Computed values

Within LAK on r2SCAN geometries, an O atom (of a hydroxyl; neighbours Ga at 1.86 Å (which has 4 O), In at 2.20 Å (5 O); H at 0.967 Å; 0.97 Å from the defect) at interstitial H (charge -1; as a hydroxyl; nearest metals Ga at 2.5 Å, In at 2.7 Å, Zn at 3.0 Å, In at 3.4 Å and In at 3.5 Å) in amorphous InGaZnO4 (cooled at 270 K/ps) (remark: such values missed their lab check; a learned potential made the glass; it may ionize in a larger cell; metals trap two of the electrons, and in HSE06 such forms are almost never as stable as charge +1; the sign means little, as η is near 1) is found to have a C_Q(¹⁷O) of -7.05 MHz and an EFG asymmetry parameter η of 0.93.